{"compound": "MoO2", "space_group": "Pnma", "method": "r²SCAN+U", "crystal density [g/cm^3]": 5.45, "energy relative to competing phases [meV per atom]": 108, "observed": "MoO2 (monoclinic, P21/c): density = 6.34 g/cm³"}
{"compound": "LuRu4B4", "space_group": "P42/nmc", "method": "GGA-PBE", "crystal density [g/cm^3]": 9.91, "energy relative to competing phases [meV per atom]": 46, "crystal binding energy relative to isolated atoms [eV per atom]": 6.67, "electronic density of states at the Fermi level N(E_F) [per eV per atom]": 0.66, "observed": "LuRu4B4 (I41/acd): density = 10.03 g/cm³ (measured density)"}
{"compound": "LaPt4Si2", "space_group": "P42/mnm", "method": "GGA-PBE", "crystal density [g/cm^3]": 13.35, "energy relative to competing phases [meV per atom]": 72, "crystal binding energy relative to isolated atoms [eV per atom]": 5.99, "electronic density of states at the Fermi level N(E_F) [per eV per atom]": 0.54}
{"compound": "Cs2LiFeF6", "space_group": "P4/mmm", "method": "r²SCAN+U", "crystal density [g/cm^3]": 4.48, "energy relative to competing phases [meV per atom]": 60}
{"compound": "Ba2Zn2Te3F2", "space_group": "I-4m2", "method": "r²SCAN", "crystal density [g/cm^3]": 5.59, "energy relative to competing phases [meV per atom]": 2, "crystal binding energy relative to isolated atoms [eV per atom]": 3.85}
{"compound": "Cu2MgTe2", "space_group": "P-3m1", "method": "r²SCAN", "crystal density [g/cm^3]": 6.19, "energy relative to competing phases [meV per atom]": 104, "crystal binding energy relative to isolated atoms [eV per atom]": 3.16}
{"compound": "Tl2CuFeCl6", "space_group": "P21/c", "method": "r²SCAN+U+rVV10", "crystal density [g/cm^3]": 5.30, "energy relative to competing phases [meV per atom]": 20}
{"compound": "potassium silver nitrate (KAg(NO3)2)", "space_group": "R-3", "method": "r²SCAN+rVV10", "crystal density [g/cm^3]": 3.13, "crystal binding energy relative to isolated atoms [eV per atom]": 3.77, "observed": "KAg(NO3)2 (phase not stated): density = 3.219 g/cm³ (monoclinic)"}
{"compound": "Cs2TlVF6", "space_group": "Fm-3m", "method": "GGA-PBE", "crystal density [g/cm^3]": 5.10, "energy relative to competing phases [meV per atom]": -3, "crystal binding energy relative to isolated atoms [eV per atom]": 4.25, "observed": "density = 5.38 g/cm³ (elpasolite, powder)"}
{"compound": "yttrium fluoride (YF3)", "space_group": "Pm-3m", "method": "r²SCAN", "crystal density [g/cm^3]": 2.94, "crystal binding energy relative to isolated atoms [eV per atom]": 6.06, "observed": "YF3 (Pnma): density = 5.069 g/cm³, cohesive energy = 6.14 eV per atom (heats of formation)"}
{"compound": "SbPO4", "space_group": "P21/m", "method": "r²SCAN+D4", "crystal density [g/cm^3]": 4.42, "energy relative to competing phases [meV per atom]": -73, "observed": "density = 4.45 g/cm³ (X-ray density)"}
{"compound": "Ti3TaC4", "space_group": "I4/mmm", "method": "r²SCAN", "crystal density [g/cm^3]": 7.44, "energy relative to competing phases [meV per atom]": -2, "crystal binding energy relative to isolated atoms [eV per atom]": 7.53, "electronic density of states at the Fermi level N(E_F) [per eV per atom]": 0.23}
{"compound": "SrSmAlO4", "space_group": "I4mm", "method": "r²SCAN", "crystal density [g/cm^3]": 6.44, "energy relative to competing phases [meV per atom]": -16}
{"compound": "YbCrO3", "space_group": "Pnma", "method": "r²SCAN", "crystal density [g/cm^3]": 8.52, "energy relative to competing phases [meV per atom]": -39, "crystal binding energy relative to isolated atoms [eV per atom]": 5.80}
{"compound": "Ti8CoOs3", "space_group": "P4/mmm", "method": "r²SCAN", "crystal density [g/cm^3]": 9.26, "energy relative to competing phases [meV per atom]": 52, "crystal binding energy relative to isolated atoms [eV per atom]": 6.00, "electronic density of states at the Fermi level N(E_F) [per eV per atom]": 0.95}
{"compound": "GeAsTe", "space_group": "R3m", "method": "r²SCAN", "crystal density [g/cm^3]": 5.86, "energy relative to competing phases [meV per atom]": 126, "crystal binding energy relative to isolated atoms [eV per atom]": 2.94, "electronic density of states at the Fermi level N(E_F) [per eV per atom]": 0.21}